Computed values

compound	case	method	remark	core-level O 1s binding energy (from the vacuum level of the adsorbate-free surface, calibrated to one measured line) [eV]	core-level O 1s binding-energy shift (relative to the substrate's own line) [eV]
bare (-111) surface of monoclinic HfO2	O atom (bonded to C and Si, and to Hf of the surface) of intact adsorbed SiMe3(OMe), coverage 0.76 per nm²	HSE06 ΔSCF on r2SCAN+rVV10 geometries	its lab check passed, but had no case like this	538.27	2.78